BaMgCdTe<sub>3</sub> (Cmcm), neutral V<sub>Cd</sub>, μ_Cd at the Cd-rich limit by r2SCAN -> E<sub>f</sub> 1.56 eV
CsTeOF5 (P1) by r2SCAN -> magnetic moment 0.00 Bohr magnetons per atom
YTi36Si17N18 (P-6m2) by r2SCAN -> atomic volume 12.4 Å^3/atom
BiCuO<sub>2</sub> (C2/m) by r2SCAN -> density ρ 7.31 g/cm³, formation energy with respect to competing phases 149 meV/atom, E<sub>coh</sub> 3.83 eV per atom